{"compound": "Th3SiBi2", "space_group": "Fddd", "method": "Meep, on r²SCAN", "image contrast of the mask's dense lines [%]": 91.2, "two-pitch best-focus delta of the mask [nm]": 12.8}
{"compound": "La1 Pd1 Sn3", "space_group": "Cmmm", "method": "Meep, on r²SCAN", "image contrast of the mask's dense lines [%]": 92.8, "two-pitch best-focus delta of the mask [nm]": 12.0}
{"compound": "Ca7In3N2", "space_group": "Cmmm", "method": "Meep, on r²SCAN", "image contrast of the mask's dense lines [%]": 95.0, "two-pitch best-focus delta of the mask [nm]": 15.4}
{"compound": "In1 Ni4 Sc1", "space_group": "F-43m", "method": "Meep, on r²SCAN+rVV10", "image contrast of the mask's dense lines [%]": 93.3, "two-pitch best-focus delta of the mask [nm]": 13.5}
{"compound": "Bi2 In2 Pb3", "space_group": "Pnnm", "method": "Meep, on r²SCAN+rVV10", "image contrast of the mask's dense lines [%]": 94.1, "two-pitch best-focus delta of the mask [nm]": 18.6}
{"compound": "Bi2 Ga1 In1", "space_group": "I-42d", "method": "Meep, on r²SCAN", "image contrast of the mask's dense lines [%]": 92.9, "two-pitch best-focus delta of the mask [nm]": 16.4}
{"compound": "LaScPt", "space_group": "P4/nmm", "method": "Meep, on r²SCAN", "image contrast of the mask's dense lines [%]": 93.0, "two-pitch best-focus delta of the mask [nm]": 12.0}
{"compound": "Cs1 Hg1 Tl1", "space_group": "Pnma", "method": "Meep, on r²SCAN", "image contrast of the mask's dense lines [%]": 96.4, "two-pitch best-focus delta of the mask [nm]": 17.4}